DFT results

amorphous Al0.5Ta0.5O1.45N0.36 on InP
functional: r²SCAN with hybrid band edges
remark: a learned potential made the glass; this method failed its lab check
conduction band offset (Al<sub>0.5</sub>Ta<sub>0.5</sub>O<sub>1.45</sub>N<sub>0.36</sub> relative to InP): 1.819 eV
valence band offset (barrier for holes): 1.62 eV

P4/mmm FeNi(101) on R-3m Cs2O(0001)
functional: r²SCAN+rVV10 with HSE06 band edges
remark: this method failed a lab check: a barrier's change between two metals on one substrate
n-SBH: 1.66 eV
p-SBH: 0.61 eV

P4/mbm Hf3Si2(110) on Pna21 CdP2(100)
functional: r²SCAN+rVV10 with HSE06 band edges
remark: this method failed a lab check: a barrier's change between two metals on one substrate
n-SBH: 0.97 eV
p-SBH: 1.15 eV

Ti2Pd on InP(001)
functional: r²SCAN with HSE06 band edges
remark: this method failed its lab check
n-SBH: 0.41 eV
p-SBH: 0.92 eV